Computed values

Formula & Case & Theory & Remark & Result \\
\hline
(2×1)-reconstructed Ge(100) surface with each dimer atom capped by a single F & etch step (*Ge)2(*GeF)GeF + Cl2(g) → (*Ge)2GeClF + *GeClF (Cl2 breaking the Ge-Ge dimer bond), simulation cell of 1.28 nm² & r²SCAN+rVV10 & a state is metallic, and so sensitive to the k-mesh & ZPE correction to the activation energy from the adsorbed state -0.03 eV; transition-state ZPVE relative to that of the separated reactants -0.01 eV \\
a-SiO2 carrying 1.4 free OH nm⁻² & ligand transfer O* + COF2 → O-COF* + F*, which hands F to a top Si atom (originally bonded to 4 O), surface area of 1.45 nm² per cell & r²SCAN+rVV10 & one patch of a glass that a learned potential made; the site is in a strained three-membered ring; the surface is metastable, as it has a lower form & zero-point correction to the activation barrier from the adsorbed state -0.02 eV; difference in zero-point vibrational energy between the transition state and the separated reactants 0.00 eV; ZPE contribution to the adsorption energy of the unreacted adsorbed state 0.03 eV; zero-point correction to ΔEr, infinitely separated reactants to product 0.05 eV \\
β-phase Si3N4(0001) at coverages of 6.0 NH2 nm⁻² and 6.0 NH nm⁻² & reaction N-SiMe(NMe2)2* + NH3 → N-SiMe(NH2)(NMe2)* + HNMe2 (co-reactant's ligand exchange; following N-H* + SiMe(NMe2)3 → N-SiMe(NMe2)2* + HNMe2; the grafted Si is bonded to one NH of the surface), in-plane supercell area of 1.50 nm² & r²SCAN+rVV10 & - & zero-point energy correction to the activation barrier from the adsorbed state -0.06 eV; vibrational zero-point contribution to the saddle-point energy relative to the reactants at infinite separation 0.00 eV; vibrational zero-point contribution to the adsorption energy ΔE_ads in the pre-reaction complex 0.06 eV; vibrational zero-point energy of the separated products relative to the separated reactants 0.11 eV \\
amorphous Al2O3 with 7.2 OH per nm² & reaction O-H* + WF6 → O-WF5* + HF (first ligand exchange), 1.11 nm² cell & r²SCAN+rVV10 & one patch of a glass that a learned potential made; other bonds change too & zero-point energy correction to the activation energy from the adsorbed state -0.01 eV; change in the transition-state energy on including ZPE, versus separated reactants 0.05 eV; change in the pre-reaction adsorption energy on including ZPE 0.06 eV; zero-point vibrational contribution to the energy of reaction, from isolated reactants to isolated products -0.03 eV \\
clean InN(10-10) & reaction N2H4(g) → NH2* + NH2* (dissociative adsorption; NH2 goes to the N atom and NH2 to the In atom) at two top atoms that face each other across a trough (bare In and bare N), 1.61 nm² cell & r²SCAN+rVV10 & - & zero-point energy correction to the activation energy from the adsorbed state -0.13 eV; change in the transition-state energy on including ZPE, versus separated reactants -0.07 eV; change in the pre-reaction adsorption energy on including ZPE 0.06 eV; change in the product's energy relative to the separated reactants on including ZPE 0.01 eV \\
Cu(111) surface, no adsorbates or surface termination groups & reaction MoF6 → MoF5* + F* (dissociative adsorption), A = 0.88 nm² per surface cell & r²SCAN+rVV10 & its electronic state is in doubt & zero-point energy correction to the activation energy from the adsorbed state -0.01 eV; change in the transition-state energy on including ZPE, versus separated reactants -0.04 eV \\
(2×1)-reconstructed Si(100) surface with each dimer atom capped by a single Cl & etch step Cl2(g) → Cl (on a further Si) + Cl (on a further Si and its neighbour Si), with the surface's Si-Si parted (the first reaction of Cl2 near the C-Si dimer bond of (*Si)2(*SiCl)CCl; C in place of the reacting Si atom), simulation cell of 1.18 nm² & r²SCAN+rVV10 & - & ZPE correction to the activation energy from the adsorbed state -0.01 eV; transition-state ZPVE relative to that of the separated reactants 0.00 eV; ZPE(adsorbed reactant state) − ZPE(separated reactants) 0.01 eV; zero-point term in the energy of reaction, referenced to the separated reactants 0.04 eV \\
clean GaSb(110) surface & reaction Zn(C2H5)2(g) → ZnC2H5* + C2H5* (dissociative adsorption; ZnC2H5 goes to the Sb atom and C2H5 to the Ga atom) at two bonded surface atoms (bare Ga and bare Sb), A = 1.58 nm² per surface cell & r²SCAN+rVV10 & - & zero-point energy correction to the activation energy from the adsorbed state 0.00 eV; change in the transition-state energy on including ZPE, versus separated reactants -0.01 eV; change in the pre-reaction adsorption energy on including ZPE -0.01 eV; change in the product's energy relative to the separated reactants on including ZPE 0.02 eV \\